Calculated properties

formula; case; method; remark; result
clean silicon (111) surface with its 2×2 adatom–rest-atom reconstruction; "C atom (in C5H7O2; bonded to 3 H and C; one of 2 alike) of reacted acetylacetone (enol) (split into C5H7O2 (on Si) and H (on Si)), coverage 0.65 per nm²"; r2SCAN ΔSCF on r2SCAN+rVV10 geometries; "not checked against measurements; the real surface's full reconstruction is left out; other products may be lower"; initial-state part of the C 1s shift (relative to C bonded to 3 H and C in gaseous Hacac, a mean over 2 such atoms) 1.17 eV
amorphous GaZnO_x (Ga/Zn = 1/5); "O atom (neighbours Zn at 1.84 Å (which has 4 O), Zn at 1.88 Å (4 O), Zn at 1.89 Å (4 O); 3.08 Å from the defect) at an O vacancy holding two H (charge 0; as two H on metals; the missing O was bonded to 4 Zn; nearest metals Zn at 2.0 Å, Zn at 2.1 Å, Zn at 2.4 Å, Zn at 2.8 Å and Zn at 2.9 Å)"; HSE06 on r2SCAN geometries; "such values missed their lab check; a learned potential made the glass; includes a lasting rearrangement of the glass"; "¹⁷O quadrupole coupling C_Q (eQV_zz/h) 5.15 MHz; quadrupole asymmetry parameter η 0.33"
Ge-N bond-breaking reaction in wet etching of an oxidized germanium nitride surface (modeled as the cluster GeF3-NHGe(OH)3) by aqueous H3PO4; 3 further explicit waters, etchant at 1 mol/L, associative path; PBE0-D3(BJ)/SMD//B3LYP-D4; this method missed its lab check; "G(INT4, adduct) − G(separated reactants) at 25 °C -74.5 kJ mol⁻¹; Gibbs energy change from the separated reactants to the fifth transition state (Ge–N bond rupture) at 25 °C -12.1 kJ mol⁻¹; Gibbs energy ΔG of the post-reactive complex relative to the reactants at infinite separation (25 °C) -52.1 kJ mol⁻¹"
reaction MoH2Cp2* → MoH2(Cp)* + (Cp)* on Mo(321) precovered with 6.6 CO per nm²; 1.67 nm² cell; rev-vdW-DF2; "this method missed its lab check on clean surfaces' barriers; the barrier may be too high, as the path starts above the reactants' lowest state"; "saddle-point energy with respect to the gaseous reactant -3.08 eV; ΔΔE_TS (covered − clean, each vs. gas phase) 1.47 eV"
m-ZrO2; Cl–Mg complex (Cl_O–Mg_Zr), charge -2, spin 1/2, on the O site with 3 Zr at a mean 2.09 Å, about C1 symmetry, nucleus: Zr with 7 O at 2.04 to 2.30 Å, 5.63 Å from the atom with the most spin; HSE06 hybrid DFT; not checked against measurements; "CQ(⁹¹Zr) -24.7 MHz; η 0.10"
β-Si3N4(0001) terminated with 6.0 NH2 and 6.0 NH groups per nm²; "reaction Hf-N-H* + TaCl5 → Hf-N-TaCl4* + HCl (next cycle's ligand exchange; following N-H* + HfCl4 → N-HfCl3* + HCl and then N-HfCl3* + NH3 → N-HfCl2(NH2)* + HCl and then N-HfCl2(NH2)* + NH3 → N-HfCl(NH2)2* + HCl and then N-HfCl(NH2)2* + NH3 → N-Hf(NH2)3* + HCl; the grafted Hf is bonded to one N and two NH2 of the surface), 1.50 nm² cell"; HSE06-D3(BJ)//r2SCAN+rVV10; "r2SCAN+rVV10 missed its lab check on barriers; a higher saddle may lie on the way; other bonds change too; the path ends above the lowest product, and the step's own rise may be far lower"; overall kinetic barrier for reaction and desorption (largest cumulative climb between any state and a later one) 1.76 eV
an N vacancy with added H near the interface of SiO2 on the polar faces of GaN; 5.9 Å into the GaN from interface 2, the N face, (000-1), of GaN against SiO2; HSE06 hybrid DFT; "one site in one model; not checked against measurements"; "H binding energy at fixed charge state q = +1 (free-atom reference, positive = bound) 1.20 eV; H binding energy at fixed charge state q = 0 (free-atom reference, positive = bound) 2.25 eV; H binding energy Eb (free-atom reference, positive if bound, EF at the GaN CBM) 2.15 eV"
amorphous InGaZnO4 of low density (5.24 g/cm³); "In atom (neighbours O at 2.11, 2.15, 2.16, 2.19, 2.27 and 2.35 Å; nearest metal In at 3.14 Å; 4.57 Å from the defect) at an O vacancy holding one H (charge 0; as H on metal; the missing O was bonded to 2 In and 2 Zn; nearest metals Zn at 1.8 Å, Zn at 2.0 Å, Ga at 3.3 Å, In at 3.3 Å and In at 3.4 Å)"; HSE06 on r2SCAN geometries; "a learned potential made the glass; it may ionize in a larger cell; this form is never the stable one in HSE06"; "s-channel spin population in the atom's projector augmented-wave sphere 0.004 electrons; atomic p spin population (PAW sphere) 0.000 electrons; nd↑ − nd↓ in the atom's PAW sphere 0.000 electrons"
WSe2; recoiling Se atom, 2H polytype, bonded to 3 W, 150-atom cell at 0 K, at r2SCAN+rVV10's lattice, kicked about 3° off [0001], 47° from pointing at a bonded neighbour, on a line that passes 0.2 Å from the Se atom 3.3 Å ahead; r2SCAN molecular dynamics; not checked against measurements; "threshold displacement energy for any permanent damage 41.0 eV; threshold displacement energy for Frenkel pair formation (not necessarily involving the struck atom) 41.0 eV"
an O vacancy with added 2 H near the interface of orthorhombic Hf0.5Zr0.5O2(100) on amorphous Al2O3; 0.7 Å into the amorphous Al2O3 from interface 1; HISS; "one site in one model; a lower structure may be missing; not checked against measurements"; passivation reaction energy (negative if exothermic) exchanging atoms with H2 molecules, Fermi level at mid-gap of orthorhombic Hf0.5Zr0.5O2 -0.10 eV
aqueous reaction SiF3-NHSiH3 + OH⁻ (Si–N scission, SiN_x cluster model); 2 further explicit waters, etchant at 1 mol/L, associative path; DLPNO-CCSD(T)/CBS//B3LYP-D4 plus ωB97M-V/SMD solvation; "this method missed its lab check; the change with temperature is unreliable; ωB97M-V's Si-N barriers are far below those from measured etch rates"; log10 of the Eyring rate constant per bond (s⁻¹) at 80 °C and 1 M etchant 3.3
breaking of the Ge–O bond of cluster Ge(GeH3)(OH)2–OGeH3 (model of the native oxide on germanium) by OH⁻ ions in water; 3 further explicit waters, etchant at 1 mol/L, associative path; PBE0-D3(BJ)/SMD//B3LYP-D4; this method missed its lab check; "ΔG(separated reactants → reactant complex) at 25 °C 9.8 kJ mol⁻¹; Gibbs energy of activation Δ‡G for TS1 measured from the isolated reactants (formation of the Ge-O bond, 25 °C) 36.6 kJ mol⁻¹; Gibbs energy of the addition intermediate at 25 °C measured from the isolated reactants 20.4 kJ mol⁻¹; Gibbs energy of the Ge–O cleavage transition state (TS2) at 25 °C measured from the reactants at infinite separation 34.1 kJ mol⁻¹; Gibbs energy ΔG of the post-reactive complex relative to the reactants at infinite separation (25 °C) 3.1 kJ mol⁻¹"